## wurtzite AlN (#186), complex of a hydrogen interstitial defect and a lithium atom occupying an aluminum lattice site (H(i)–Li(Al)), charge +1, spin 1, about Cs symmetry, nucleus: Al with 4 N at 1.87 to 1.90 Å, 1.9 Å from the atom with the most spin, mean of 4 alike
DD-PBE0 on HSE06 geometries results
remark: the ground state is unsure
quadrupole coupling eQVzz/h of ²⁷Al: 4.31 MHz
net spin on the atom (in its Voronoi cell): -0.002 electrons